1. VCo2NiSi2 (010) surface (space group P21/m, No. 11), 3.5 Å film: DFT (PBE) (remark: doubtful: it includes the strain energy of another functional's geometry) surface energy 2.2 J m-2
2. VNiSi (110) surface (space group F-43m, No. 216), 7.8 Å film: DFT (LDA) (remark: doubtful: it includes the strain energy of another functional's geometry) surface energy 2.3 J m-2